Computed values

RPBE gives the zinc–vacancy pair moving on the nickel sublattice in MnP-type nickel monosilicide in Pnma (path: the lowest for long-range travel along one line) (remark: not checked against measurements) a migration barrier of 2.16 eV. RPBE predicts that molybdenum-on-aluminum-site plus aluminum monovacancy pair in Al₈Mo₃ in C2/m (cell with β = 101°) (remark: the same calculation in r2SCAN missed its lab check on diffusion in compounds; a lower path may exist; the path runs obliquely to this direction) has a migration barrier (along c) of 2.31 eV, an activation energy of diffusion, formation plus migration (along c, stoichiometric crystal at 300 °C) of 4.66 eV and a migration barrier counted from the lowest metastable state on its path (along c) of 1.86 eV. DFT-r2SCAN gives ruthenium diffusing by the vacancy mechanism in iridium in Fm3̄m (on Ir's site, paired with a vacancy of Ir) (remark: not checked against measurements) a migration barrier (in all three dimensions) of 2.69 eV, a top of the highest hop in which the guest moves (above the lowest guest-vacancy pair) of 2.69 eV and a solute-vacancy binding energy (positive if they attract) of -0.04 eV. RPBE on r2SCAN geometries predicts that titanium diffusing by the vacancy mechanism in molybdenum in Im3̄m (on Mo's site, paired with a vacancy of Mo) (remark: not checked against measurements) has a migration barrier (in all three dimensions) of 1.27 eV, a top of the highest hop in which the guest moves (above the lowest guest-vacancy pair) of 1.08 eV and a solute-vacancy binding energy (positive if they attract) of -0.06 eV. DFT-r2SCAN gives aluminum hopping between interstitial positions in cubic gallium phosphide (path: the lowest for long-range travel, charge +3) (remark: not checked against measurements) a migration barrier of 1.18 eV, a migration volume (positive if pressure raises the barrier) of 0.5 Å³, a slope of the migration barrier with tensile biaxial strain in the (001) plane of -3 meV/%, a slope of the migration barrier with tensile strain under uniaxial stress along [110] (minimum over orientations) of -9 meV/% and a slope of the migration barrier with tensile strain under uniaxial stress along [110] (maximum over orientations) of 6 meV/%. RPBE predicts that diffusion of the Ti self-interstitial along the coherent interface of C54 TiSi2(001) with O-terminated α-quartz SiO2(0001) (matched at 1:1 surface cells, rotated by 0.1°, SiO2 strained by -2.9% and -3.4%, with a the shortest axis and c the longest) (remark: the same calculation in r2SCAN missed its lab check; an idealized interface; metastable, as the host can rebuild around the defect; a path might leave an antisite behind; not relaxed in its magnetic state; may depend on the cell's width) has a migration barrier (along [110]) of 1.36 eV, a migration barrier (in the plane, perpendicular to [110]) of 1.36 eV, a migration barrier in the easiest direction minus the bulk's of 0.41 eV and a migration barrier in the easiest direction minus the bulk's, plus the segregation energy of -2.37 eV. DFT-r2SCAN gives O migration by the interstitial mechanism in wurtzite AlN in P63mc (path: the lowest for long-range travel, charge 0) (remark: not checked against measurements) a migration barrier of 1.76 eV, a migration volume (positive if pressure raises the barrier) of 0.9 Å³, a slope of the migration barrier with tensile biaxial strain in the (001) plane of -128 meV/%, a slope of the migration barrier with tensile strain under uniaxial stress along [100] (minimum over orientations) of -68 meV/% and a slope of the migration barrier with tensile strain under uniaxial stress along [100] (maximum over orientations) of -1 meV/%. RPBE predicts that Al self-interstitial diffusion along the Σ5(210)[001] symmetric tilt grain boundary of CsCl-type RuAl (remark: not checked against measurements) has a migration barrier (along [001]) of 1.21 eV and a migration barrier (along [1-20]) of 2.77 eV. DFT-HSE06 predicts that nitrogen hopping between interstitial positions in rutile germanium dioxide in P4₂/mnm (path: the lowest for long-range travel, charge +1) (remark: not checked against measurements) has a migration barrier of 0.89 eV, a migration volume (positive if pressure raises the barrier) of -0.2 Å³, a slope of the migration barrier with tensile biaxial strain in the (001) plane of -50 meV/%, a slope of the migration barrier with tensile strain under uniaxial stress along [100] (minimum over orientations) of -55 meV/% and a slope of the migration barrier with tensile strain under uniaxial stress along [100] (maximum over orientations) of 27 meV/%. DFT-PBEsol predicts that an adsorbed Si atom on Si-terminated RhSi(001) (MnP structure) (ideal cut, lowest-energy termination) (remark: the same calculation in r2SCAN missed its lab check on pure metals' adatoms; its lowest form is Si vacancy plus 2 × Si adatom; a lower form of the defect may exist; this ideal face wouldn't be stable in equilibrium) has a migration barrier (along [010]) of 0.91 eV and a migration barrier counted from the lowest metastable state on its path (along [010]) of 0.83 eV. DFT-PBEsol predicts that diffusion of the interstitial H along the Σ13 (510)[001] symmetric tilt grain boundary in diamond-cubic Si (charge 0) (remark: not checked against measurements) has a migration barrier (along [001]) of 0.54 eV, a migration barrier (along [1-50]) of 0.38 eV, a migration barrier in the easiest direction minus the bulk's of 0.15 eV and a migration barrier in the easiest direction minus the bulk's, plus the segregation energy of -0.40 eV. PBEsol on r2SCAN geometries predicts that gallium diffusing by the vacancy mechanism in titanium disilicide in Fddd (on Si's site, paired with a vacancy of Si, axes a < b < c) (remark: not checked against measurements; activation energies built on it missed their lab check) has a migration barrier (within the (001) plane) of 0.72 eV, a upper bound on the migration barrier (in all three dimensions) of 0.83 eV and a top of the highest hop in which the guest moves (above the lowest guest-vacancy pair) of 0.67 eV.